DFT results

| Formula | Space group | System | Functional | κ_L,c(600 K) from DFT (r2SCAN) + phonon BTE [W/(m K)] |
|---|---|---|---|---|
| monoclinic double perovskite HfLa₂MgO₆ | - | temperature: 600 | DFT-r2SCAN | 2.36 |
| monoclinic lanthanum orthotantalate | P2₁/c | temperature: 600 | DFT-r2SCAN | 2.52 |
| monoclinic strontium monoaluminate | - | temperature: 600 | DFT-r2SCAN | 1.92 |
| AcTaO4 | I41/a | temperature: 600 | DFT-r2SCAN | 1.66 |
| Cs₈Ta₆O₁₉ (caesium hexatantalate) | I4/m | temperature: 600 | DFT-r2SCAN | 0.43 |
| SrLaAlSiO6 | F-43m | temperature: 600 | DFT-r2SCAN | 6.61 |
| Pt16Sn16S15 | R3 | temperature: 600, grain: 50 | DFT-r2SCAN | 2.98 |
| sillimanite (Al₂O₅Si) | Pnma | temperature: 600 | DFT-r2SCAN | 13.27 |